Simulation summary

According to CCSD(T) with measured sublimation enthalpies, the reaction MoO2(acac)2(g) + 5/6 NH3(g) → Mo(s) + 7/4 Hacac(g) + 5/4 CO(g) + 5/12 N2(g) + 5/4 H2O(g) (Hacac: acetylacetone (enol), acac: acetylacetonate) has a reaction enthalpy at 298 K of 1.45 eV.

At the CCSD(T) with measured sublimation enthalpies and rev-vdW-DF2's formation energy of the solid level, the reaction NiCp(NO)(g) + Si2H6(g) → NiSi2(s) + 2 C2H2(g) + CO(g) + 2 H2(g) + NH3(g) shows a reaction enthalpy at 298 K of -0.18 eV.

At the ωB97M(2) with measured sublimation enthalpies level, the reaction RhCp(CO)2(g) + 29/4 O2(g) → Rh(s) + 7 CO2(g) + 5/2 H2O(g) (remark: the same calculation in ωB97M-V missed its lab check) shows a reaction enthalpy at 298 K of -32.38 eV.

According to CCSD(T) with measured sublimation enthalpies, solid tungsten formation via WOCl₄(g) + 1/2 CH₃CH(CH₃)OH(g) → W(s) + 3/2 CO(g) + 4 HCl(g) has a reaction enthalpy at 298 K of 2.78 eV.